Simulation summary

Formula & Space group & observed & Functional & Result \\
\hline
Co(ClO2)(ClO4)Cl & #2 & - & r2SCAN+U & mean atomic volume 16 Å^3/atom \\
NaNiCoF6 (sodium nickel cobalt fluoride) & #8 & - & r2SCAN+U & density 3.82 g cm⁻³; energy above the lowest-energy combination of other phases 40 meV atom⁻¹ \\
RbReN3Cl5 & #2 & - & r2SCAN+rVV10 & density 3.53 g cm⁻³; energy above the lowest-energy combination of other phases 36 meV atom⁻¹; cohesive energy Ec 3.93 eV atom⁻¹ \\
CdCl2-type cadmium(II) bromide & - & formation enthalpy -316 kJ/mol (298 K) & r2SCAN+D4 & E_f -1.1 eV atom⁻¹ \\